Calculated properties

Formula, Case, Functional, Remark, Effective coordination number of Ti, Largest displacement of Ti from its ideal site [Å], Mean bond length of Mg [Å], Shortest bond of Mg [Å], Effective coordination number of Mg, Largest displacement of Mg from its ideal site [Å]
anatase cell of 16 TiO₂ units with 1 Mg and 2 Sb occupying Ti positions, "lowest-energy config. found, stress σ = 0, s.g. C2", r2SCAN+rVV10, not checked against measurements, 5.9, 0.09, 2.047, 2.016, 5.9, 0.02